Computed values

compound; symmetry; theory; result; measured
Al4Si2O8(OH)F3; Pc, No. 7; r2SCAN; "field gradient Vzz (H) 4.20 ×10²¹ V/m²; field gradient's asymmetry (H) 0.10; quadrupole coupling size (H) 0.290 MHz; highest NQR line (H) 0.225 MHz"; -
Sr2Pt2Ga; C2/c, No. 15; r2SCAN; "width of hyperbolic range 0.00 eV; mean interband ε2 from 800 to 2500 nm 35"; -
KBaRhF6; F-43m; r2SCAN; "electrons per atom (filled shells, K 3p) 6.0; band centre from the valence band top (filled shells, K 3p) -12.10 eV; electrons per atom (filled shells, Ba 5p) 6.0; band centre from the valence band top (filled shells, Ba 5p) -11.42 eV; electrons per atom (filled shells, Rh 4d) 7.1; band centre from the valence band top (filled shells, Rh 4d) -1.98 eV"; -
CoNiPt2; Cmmm, No. 65; r2SCAN; net magnetic moment 0.95 μB per atom; -
MgZr2Al3; R-3m, No. 166; r2SCAN; "mean Bader basin volume (Mg) 5.6 Å³; mean Bader basin volume (Zr) 19.4 Å³; mean Bader basin volume (Al) 22.2 Å³"; -
alpha-potassium gadolinium tungstate; -; r²SCAN shifted to the HSE06 gap; "refractive index at long wavelengths 2.06; electronic permittivity 4.23; refractive index at 589 nm 2.11; birefringence at long wavelengths 0.045; birefringence at 589 nm 0.048; Abbe number 31"; refractive index = 2.02 (at 800 nm)
Nd2HgO4; C2/m; r2SCAN; "mean Bader charge (Nd) 2.20 e; mean Bader charge (Hg) 0.83 e; mean Bader charge (O) -1.31 e"; -
VCo3Zn2; Cmmm, No. 65; r2SCAN; "elastic constant (C11) 334 GPa; elastic constant (C12) 46.4 GPa; elastic constant (C13) 119 GPa; elastic constant (C22) 329 GPa; elastic constant (C23) 118 GPa; elastic constant (C33) 251 GPa"; -
Co2PuCl8; P-1, No. 2; r²SCAN+U+rVV10; "energy above hull 47 meV/atom; density 4.33 g/cm³; formation energy with spin-orbit coupling -1.477 eV/atom"; -
Ba2SrB6O12; R-3c, No. 167; HSE06; theoretical band gap 6.49 eV; -
ZnSn2O5; Cmcm, No. 63; r2SCAN; "electron density of states mass 0.25 m_e; effective density of conduction states at 300 K 3.1e+18 per cm³; distance to the next conduction band 2.24 eV; hole mass 1.3 m_e; hole density of states mass 5.6 m_e; effective density of valence states at 300 K 3.3e+20 per cm³"; -
Pd6Au5As; Immm; r2SCAN; "states at the Fermi level per eV per atom of its element (Pd 4d) 0.25; states at the Fermi level per eV per atom of its element (Au 5d) 0.091; states at the Fermi level per eV per atom of its element (As 4s) 0.073; states at the Fermi level per eV per atom of its element (As 4p) 0.43"; -